First-principles data

1. amorphous indium gallium zinc oxide with an atomic ratio of In:Ga:Zn = 1:3:2, O atom (bonded to 2 In and 1 Ga; 3.01 Å from the defect) at interstitial H (charge -1; as H on metal; nearest metals Zn at 1.8 Å, In at 2.0 Å, Zn at 2.0 Å, Ga at 3.1 Å and Zn at 3.6 Å): r²SCAN (remark: not checked against measurements; a learned potential made the glass; usually not the lowest form at this charge; includes a lasting rearrangement of the glass; without the cell's charged background, about 0.2 eV higher per unit of positive charge; with the core hole its sign may differ) initial-state O 1s binding-energy shift (relative to its element's mean in the defect-free film) 0.13 eV, initial-state O 1s binding-energy shift (relative to the same atom without the defect) 0.11 eV
2. gaseous Ni(PH3), name: (phosphine)nickel: ωB97M-V//ωB97X-D3(BJ) (remark: not checked against measurements) anion vertical detachment energy (the anion is in loosely held pieces) 1.06 eV
3. reaction Co(iPr-amd)2(g) + 2 SiH3N(CH3)2(g) → CoSi2(s) + 4 CH2CNCCH(g) + 2 CH3NCH2(g) + 15 H2(g), iPr-amd: N,N'-diisopropylacetamidinate: r2SCAN+rVV10//rev-vdW-DF2 (remark: this method missed its lab check, putting depositions too far uphill) electronic reaction energy 26.52 eV, reaction free energy with each gas at 1 bar (200 °C) 10.99 eV, reaction free energy with each gas at 1 bar (300 °C) 8.45 eV, reaction free energy with each gas at 1 bar (400 °C) 5.87 eV
4. an O vacancy near the interface of amorphous Al2O3 on amorphous SiO2, 5.2 Å into the amorphous Al2O3 from interface 1: HSE (remark: one site in one model; a metastable level; includes a wider rearrangement of the stack; the carrier is trapped on other atoms nearby; this method missed its lab check) transition level above valence band of amorphous Al2O3 (+1/0) 4.12 eV
5. amorphous indium gallium zinc oxide with an atomic ratio of In:Ga:Zn = 10:1:1, O atom (bonded to 2 In and 1 Ga; 2.65 Å from the defect) at an O vacancy (charge +2; the missing O was bonded to 4 In; nearest metals In at 2.1 Å, In at 2.2 Å, In at 2.5 Å, In at 2.6 Å and Zn at 3.4 Å): LAK on r2SCAN geometries (remark: such values missed their lab check; a learned potential made the glass) quadrupole coupling C_Q of ¹⁷O 5.72 MHz
6. gas-to-solid reaction forming one MoSi2(s) from MoI4(g) and 4 SiH3N(CH3)2(g), with 4 CH3NCH2(g), 2 SiI2(g) and 8 H2(g) as by-products: optB88-vdW//rev-vdW-DF2 (remark: this method missed its lab check, putting depositions too far uphill) electronic reaction energy 5.53 eV, reaction free energy with each gas at 1 bar (200 °C) -0.83 eV, reaction free energy with each gas at 1 bar (300 °C) -1.94 eV, reaction free energy with each gas at 1 bar (400 °C) -3.06 eV
7. gas-phase reaction MoO2(acac)2 + SiH3NHSiH3 → MoO2(N(SiH3)2)(acac) + Hacac, second reactant: a molecular model of an imide bridge; surface modeled: silicon nitride; Hacac: acetylacetone (enol), acac: acetylacetonate: ωB97X-D3(BJ) Mo-N distance (new bond in the first product) 1.95 Å, Mo-N Mayer bond order (new bond in the first product) 0.93, Hirshfeld charge on the Mo in the first product 0.96 e, H-O distance (new bond in the second product) 1.01 Å, H-O Mayer bond order (new bond in the second product) 0.86
8. near-interfacial N_i defect in an a-HfO2/a-In3GaZn2O8 stack, 0.6 Å into the amorphous In3GaZn2O8 from interface 2, bonded to 2 O at charge +3, bonded to 2 Hf + 1 In + 1 O at charge -1: HSE (remark: one site in one model) net spin moment (charge state -1) 0.00 μB, length of the N atom's shortest bond, to O (charge state -1) 1.473 Å, intrinsic atomic orbital (IAO) charge of the N atom (charge state -1) -0.58 e
9. a parallel bilayer of GaSe in AbbA BccB stacking, at -4% biaxial strain, sites lettered from the bottom, anions in capitals: rev-vdW-DF2 (remark: not checked against measurements) valence band maximum relative to the vacuum above -5.895 eV, conduction band minimum relative to the vacuum above -3.874 eV
10. SiO2(101) (α-cristobalite, single SiOH: 4.9 nm⁻²), C atom (in C8H21N2Sn; bonded to 3 H and N; one of 4 alike) of the adsorbed product of the step O-H* + Sn(tBu)(NMe2)3 → O-Sn(tBu)(NMe2)2* + HNMe2, coverage 0.61 per nm²: r2SCAN on r2SCAN+rVV10 geometries (remark: the product may have lower forms) Bader charge of C (ground state) 0.35 e, Bader charge of C (with the core hole, counting its charge) -0.77 e, adsorbate's gain of Bader electrons with the core hole (which overstates the charge transfer) 0.08, range of the initial-state C 1s shifts over the like atoms (highest less lowest) 0.52 eV
11. Al(CH3)F2(a) → Al(CH3)F(a) + F(a) on the Rh(100) facet: optB88-vdW//rev-vdW-DF2 (remark: the same calculation in rev-vdW-DF2 missed its lab check) activation barrier from the adsorbed reactant 0.90 eV, energy of the transition state relative to the gas-phase reactant -0.41 eV
12. gas-phase dissociative electron attachment e⁻ + Sn(NMe2)2 → Sn(NMe2) + NMe2⁻: CCSD(T)//ωB97X-D3(BJ) (remark: not checked against measurements) thermochemical threshold energy at 0 K 2.11 eV